DFT results

We ran rVV10 on SnTe₂ (tin ditelluride) (space group P3̄m1) (remark: doubtful) and found that its average Fermi velocity is 8.106 10⁵ m/s. When MgCd2Sn (space group P4/mmm) is calculated with rev-vdW-DF2 (remark: doubtful), the average Fermi velocity is 11.56 10⁵ m/s.